Calculated properties

| Crystal | Space group | System | Method | Remark | Result |
|---|---|---|---|---|---|
| NiSn | P6₃/mmc, No. 194 | on the lattice of IrSn | DFT-PBEsol | doubtful | average Fermi velocity 5.503 10⁵ m/s |
| Cu4AgIn | Cmmm | - | DFT-r2SCAN | - | average volume per atom 14.0 Å³ per atom |